The (1 0 1) facet of tetragonal LaRu₂P₂ in I4/mmm, #139 (11.4 Å film) was studied in DFT (r2SCAN), where its E_vac − EF equals 4.61 eV.
LiTlGe in P63mc was studied in DFT (PBEsol), where its min. optical phonon freq. at Γ (imag. as negative) equals 37.56 cm^-1.